Relaxed structures from a DFT study of a Si dangling bond (backed by two Si and one Ge, a centre of the Pb family) near the interface of SiO2 on Si0.75Ge0.25(001) strained to Si

They can include metastable forms and reference structures, such as a clean host or a free molecule. Learned potentials proposed many of the starting structures, and made any amorphous part.

A reaction's end (Ge20H6O69Si113, charge +1, net moment 1 μB), relaxed in r2SCAN:
208
Lattice="10.8886 0 0 0 10.8886 0 0.5327 0.1803 30.2467" pbc="T T T"
O 8.333 2.712 0.244
O 2.82 8.197 0.153
Si 4.401 4.116 0.633
Si 1.661 7.103 0.59
Si 3.938 9.32 0.629
Si 1.285 1.277 0.704
Si 9.144 9.104 0.744
Si 7.253 1.569 0.752
Si 9.45 3.781 0.827
Si 7.456 7.378 0.755
Si 2.816 5.418 1.844
Si 5.586 8.205 1.938
Si 2.832 0.042 1.967
Si 5.687 2.772 2.046
Si 8.329 5.526 1.96
Si 0.1 8.206 1.96
Si 8.295 10.854 2.087
Si 0.055 2.612 2.17
Si 4.222 1.406 3.318
Si 1.507 4.074 3.314
Si 4.21 6.778 3.253
Si 1.476 9.556 3.337
Si 7.007 4.153 3.388
Si 9.707 6.808 3.368
Si 6.858 9.554 3.401
Si 9.62 1.281 3.509
Si 2.879 8.176 4.647
Si 2.885 2.764 4.703
Ge 5.543 5.45 4.735
Si 8.306 8.192 4.701
Si 8.32 2.761 4.771
Ge 0.147 5.415 4.753
Ge 0.132 10.826 4.833
Ge 5.516 10.915 4.781
Ge 1.53 1.399 6.142
Si 4.201 4.082 6.148
Ge 1.545 6.837 6.121
Ge 6.954 6.844 6.136
Si 4.165 9.504 6.132
Ge 6.941 1.413 6.166
Si 9.671 4.064 6.171
Si 9.62 9.481 6.182
Si 0.14 2.732 7.549
Si 5.56 2.762 7.54
Si 8.314 5.437 7.513
Si 2.88 5.451 7.531
Si 5.556 8.199 7.52
Si 11.016 8.158 7.522
Si 2.856 10.877 7.523
Si 8.304 10.892 7.536
Si 4.199 1.384 8.861
Si 9.652 1.375 8.905
Si 1.527 4.075 8.887
Si 6.961 4.089 8.89
Si 4.216 6.835 8.9
Si 9.664 6.797 8.874
Si 1.491 9.515 8.879
Si 6.932 9.54 8.886
Si 8.312 8.17 10.215
Si 2.898 2.742 10.261
Si 8.317 2.756 10.279
Ge 5.585 5.445 10.281
Ge 11.019 5.413 10.265
Si 2.864 8.202 10.269
Ge 5.541 10.916 10.259
Ge 11.009 10.863 10.284
Si 9.616 9.48 11.641
Ge 1.55 1.372 11.668
Ge 6.915 1.421 11.688
Si 4.233 4.072 11.684
Si 9.671 4.073 11.694
Ge 1.523 6.8 11.676
Ge 6.99 6.836 11.687
Si 4.185 9.568 11.669
Si 11.048 2.714 13.032
Si 10.956 8.122 13.017
Si 5.572 8.242 12.993
Si 8.245 10.834 12.979
Si 5.568 2.799 13.145
Si 2.93 5.434 13.066
Si 8.352 5.442 13.088
Si 2.873 10.898 13.119
Si 9.629 1.294 14.25
Si 1.452 9.438 14.333
Si 1.536 4.068 14.399
Si 4.282 6.892 14.366
Si 6.902 9.536 14.415
Si 4.238 1.391 14.523
Si 7.004 4.142 14.501
Si 9.652 6.815 14.493
Si 10.944 10.786 15.59
Si 8.392 2.652 15.706
Si 2.837 8.167 15.727
Si 3.098 2.995 15.827
Ge 11.102 5.439 15.82
Ge 5.815 5.778 15.831
Si 8.293 8.249 15.805
Ge 5.603 10.914 15.919
O 1.098 0.984 16.302
Si 10.056 3.678 17.004
Si 4.247 4.629 17.038
Si 1.828 6.58 17.136
Si 3.964 9.643 17.094
Si 9.46 9.777 17.099
Si 7.322 1.164 17.16
Si 0.703 2.005 17.484
Ge 6.936 7.238 17.505
O 2.339 2.543 17.561
O 3.008 5.54 17.642
O 8.403 10.919 17.66
H 2.715 2.995 18.334
O 4.955 3.896 18.317
H 9.639 4.014 18.377
O 10.038 8.973 18.406
O 6.822 2.02 18.457
O 1.114 7.18 18.467
Si 5.32 8.62 18.637
O 11.137 1.179 18.779
Si 6.306 3.414 19.092
O 7.492 4.524 19.085
O 9.573 6.436 19.179
Si 10.639 7.673 19.179
Si 7.988 6.061 19.382
O 5.969 9.877 19.485
O 4.734 7.568 19.757
Si 10.888 1.241 20.386
O 5.841 3.148 20.596
O 11.034 8.143 20.671
O 9.307 1.209 20.76
O 0.683 2.624 20.837
O 4.638 0.826 20.986
O 7.734 6.325 20.97
Si 5.631 10.44 20.976
O 0.679 10.789 20.99
O 3.248 3.009 21.129
Si 4.7 2.38 21.443
Si 4.541 7.698 21.373
O 1.577 4.982 21.623
Si 10.911 9.442 21.629
O 7.012 10.935 21.624
O 3.018 7.285 21.716
Si 1.787 3.367 21.76
O 4.9 9.231 21.779
O 9.325 9.717 21.847
Si 8.577 0.264 21.879
O 5.509 6.701 22.182
Si 6.998 6.123 22.413
Si 2.314 6.091 22.554
O 6.96 4.562 22.858
O 5.151 2.573 22.981
O 0.761 9.175 23.026
O 1.573 2.788 23.243
O 8.761 0.954 23.314
O 3.462 5.261 23.337
O 7.688 6.973 23.602
O 1.318 6.702 23.656
Si 6.174 3.515 23.828
H 1.977 3.208 24.012
Si 0.642 8.067 24.198
O 9.995 7.752 24.485
O 7.173 2.554 24.649
Si 8.068 1.208 24.749
O 5.322 4.379 24.896
Si 3.895 5.127 24.884
Si 8.562 7.223 24.945
O 7.159 10.801 25.142
O 2.722 4.197 25.517
O 1.342 8.611 25.525
O 4.007 6.58 25.565
O 8.71 5.817 25.75
O 9.276 1.452 25.789
O 7.934 8.37 25.908
O 5.415 8.83 25.942
H 2.808 10.602 26.069
Si 6.857 9.559 26.152
O 0.734 2.696 26.382
Si 4.518 7.67 26.656
Si 2.128 9.449 26.666
Si 2.012 3.576 26.835
Si 10.136 2.251 26.893
O 9.347 3.63 27.236
Si 8.956 5.207 27.233
O 3.231 8.417 27.296
O 3.098 2.638 27.571
O 6.906 10.194 27.647
O 5.272 4.169 27.651
O 1.609 4.809 27.788
O 5.381 6.847 27.761
O 1.077 9.981 27.777
O 10.166 6.055 27.931
O 5.355 1.462 27.968
O 10.343 1.213 28.126
O 7.586 5.382 28.062
Si 4.551 2.836 28.249
Si 6.004 5.461 28.331
Si 6.143 0.251 28.716
Si 0.573 5.553 28.777
Si 11.013 10.782 28.808
O 9.904 9.757 29.411
O 1.382 6.75 29.502
O 5.097 10.214 29.538
H 7.704 7.328 29.567
O 7.218 0.954 29.691
O 4.406 3.13 29.838
O 10.921 4.47 29.841
O 5.752 5.38 29.937
H 2.336 2.397 29.955
O 0.953 0.339 30.119
